At the DFT-r2SCAN level, Pt₆Rh₅Cr [#71] shows a mean Bader basin volume (Cr) of 9.3 Å³, a mean Bader basin volume (Rh) of 13.7 Å³ and a mean Bader basin volume (Pt) of 16.0 Å³.
At the DFT-r2SCAN level, RbTlSe₂O₈ [#148] shows a mean Bader basin volume (Rb) of 27.2 Å³, a mean Bader basin volume (Tl) of 15.3 Å³, a mean Bader basin volume (Se) of 8.6 Å³ and a mean Bader basin volume (O) of 16.7 Å³.
According to DFT-r2SCAN, Ba2PtCuAl4 [Amm2] has a mean Bader basin volume (Ba) of 29.1 Å³, a mean Bader basin volume (Pt) of 38.6 Å³, a mean Bader basin volume (Cu) of 27.0 Å³ and a mean Bader basin volume (Al) of 17.2 Å³.
At the r2SCAN+U level, MoCrSiO₆ [#102] shows a mean Bader basin volume (Cr) of 7.5 Å³, a mean Bader basin volume (Mo) of 9.2 Å³, a mean Bader basin volume (Si) of 2.6 Å³ and a mean Bader basin volume (O) of 11.1 Å³.
At the DFT-r2SCAN level, CoCaKH₆ [#216] shows a mean Bader basin volume (K) of 17.1 Å³, a mean Bader basin volume (Ca) of 14.5 Å³, a mean Bader basin volume (Co) of 11.0 Å³ and a mean Bader basin volume (H) of 9.2 Å³.
According to DFT-r2SCAN, RuNi₄W [#216] has a mean Bader basin volume (W) of 14.1 Å³, a mean Bader basin volume (Ni) of 10.2 Å³ and a mean Bader basin volume (Ru) of 15.0 Å³.
According to DFT-r2SCAN, Nb₂PbK₂O₇ [#139] has a mean Bader basin volume (K) of 19.1 Å³, a mean Bader basin volume (Pb) of 19.1 Å³, a mean Bader basin volume (Nb) of 8.9 Å³ and a mean Bader basin volume (O) of 14.1 Å³.
According to DFT-r2SCAN, Co₇La₂ [#194] has a mean Bader basin volume (La) of 19.8 Å³ and a mean Bader basin volume (Co) of 14.1 Å³.
At the DFT-r2SCAN level, IrK₄O₄ [#12] shows a mean Bader basin volume (K) of 20.0 Å³, a mean Bader basin volume (Ir) of 19.6 Å³ and a mean Bader basin volume (O) of 17.1 Å³.
According to DFT-r2SCAN, IrRuMg₄Si₂ [#187] has a mean Bader basin volume (Mg) of 6.4 Å³, a mean Bader basin volume (Ru) of 34.7 Å³, a mean Bader basin volume (Ir) of 36.9 Å³ and a mean Bader basin volume (Si) of 18.5 Å³.
According to DFT-r2SCAN, Ga₉ScY₂ [#123] has a mean Bader basin volume (Y) of 15.1 Å³, a mean Bader basin volume (Sc) of 11.5 Å³ and a mean Bader basin volume (Ga) of 20.0 Å³.
At the DFT-r2SCAN level, Ag₃NaCs₂F₁₂ [#148] shows a mean Bader basin volume (Cs) of 36.3 Å³, a mean Bader basin volume (Na) of 7.8 Å³, a mean Bader basin volume (Ag) of 14.5 Å³ and a mean Bader basin volume (F) of 15.7 Å³.